First-principles data

Calculations on gaseous IrCp(C2H4) (name: (cyclopentadienyl)(ethylene)iridium) with ωB97X-D3(BJ) yield a shortest Ir-C distance (center to ligand) of 2.064 Å, a longest Ir-C distance (center to ligand) of 2.257 Å and a C2H4-Ir-Cp angle of 155 degrees.